r2SCAN+rVV10 predicts that CrGa (Fd-3m) (on the lattice of CrAl) has a maximum site-projected spin moment of 3.072 Bohr magnetons.
WC predicts that cubic HfCrRuAl (F-43m, No. 216) ((111)-plane biaxial strain: +2.4%) has a maximum site-projected spin moment of 2.808 Bohr magnetons.
PBEsol+D3(BJ) gives monoclinic C₄H₈CuN₂O₄ (P2₁/c, No. 14) (under 4 GPa) a maximum site-projected spin moment of 0.557 Bohr magnetons.
DD-RSH-CAM gives monoclinic C₁₄H₂₀CuF₁₂N₂O₂ (P2/c, No. 13) (under 1.5 GPa) a maximum site-projected spin moment of 0.870 Bohr magnetons.
HSE06 gives trigonal MnZnS₂ (P3m1, No. 156) (ferromagnetic (10-10) planes stacked antiferromagnetically) a maximum site-projected spin moment of 4.418 Bohr magnetons.
SCAN+rVV10 gives IrF4 (Fdd2) (at 7.5 GPa) a maximum site-projected spin moment of 0.694 Bohr magnetons.
SCAN+rVV10 gives AgCuFe2O4 (P-6m2) a maximum site-projected spin moment of 4.126 Bohr magnetons.
HSE06+D3(BJ) gives TaMn2S6 (C2/m) (spins ferromagnetic) a maximum site-projected spin moment of 3.550 Bohr magnetons.
PBEsol predicts that triclinic BaCa₅Ir₂O₁₂ (P1, No. 1) has a maximum site-projected spin moment of 1.136 Bohr magnetons.
N12 gives trigonal BaMoPO₆ (P312, No. 149) a maximum site-projected spin moment of 0.770 Bohr magnetons.
HSE06 gives monoclinic MgVS₂ (C2/m, No. 12) a maximum site-projected spin moment of 2.600 Bohr magnetons.
HSE06 predicts that rhombohedral GdCuSTe (R-3m, No. 166) (under uniaxial strain of -1% in the [0001] direction) has a maximum site-projected spin moment of 6.870 Bohr magnetons.
LDA+U predicts that triclinic NiTa₂Cl₁₂ (P-1, No. 2) has a maximum site-projected spin moment of 1.619 Bohr magnetons.
r2SCAN+D3(BJ) predicts that WV2S2Se4 (P3m1) has a maximum site-projected spin moment of 1.088 Bohr magnetons.
r²SCAN predicts that rhombohedral Y₃MoSe₆ (R-3, No. 148) (remark: doubtful: a missing or small moment may come from starting with too little spin, or none) has a maximum site-projected spin moment of 0.001 Bohr magnetons.
HSE06 predicts that cubic NaAc₂RuSe₆ (Fm-3m, No. 225) (remark: not the ground state) has a maximum site-projected spin moment of 1.703 Bohr magnetons.
AM05 gives CoSnBr6 (R-3) a maximum site-projected spin moment of 2.391 Bohr magnetons.
HSE06 gives rhombohedral NiTiO₃ (R32, No. 155) (R32-ordered, unlike-pair fraction 75%) a maximum site-projected spin moment of 1.705 Bohr magnetons. As measured, NiTiO3 (trigonal, R-3) has an ordered moment of 2.2 μB (for Ni, 4.2 K).
HSE03 predicts that tetragonal RbKCu₂F₆ (I422, No. 97) (under 4 GPa) has a maximum site-projected spin moment of 0.863 Bohr magnetons.
PBEsol gives rutile-type NiF₂ a maximum site-projected spin moment of 1.614 Bohr magnetons. When NiF2 (P42/mnm) is measured, the ordered moment is 2 μB (tetragonal, for Ni, 23 K).
r²SCAN gives MnCr2GeS6 (R3) (R3 order with 100% unlike pairs) a maximum site-projected spin moment of 4.325 Bohr magnetons.
HSE06 predicts that rhombohedral CrTi₅MoN₇ (R3m, No. 160) (with the lattice vectors of CrTi₅HfN₇) has a maximum site-projected spin moment of 2.453 Bohr magnetons.
HSE06 gives tetragonal MnCdS₂ (P-4m2, No. 115) (remark: not the ground state) a maximum site-projected spin moment of 4.526 Bohr magnetons and a median of the optical transition energies of 6.416 eV.
PBEsol gives trigonal La₆Mn₂InGaS₁₄ (P3, No. 143) (ferromagnetically ordered) a maximum site-projected spin moment of 4.180 Bohr magnetons.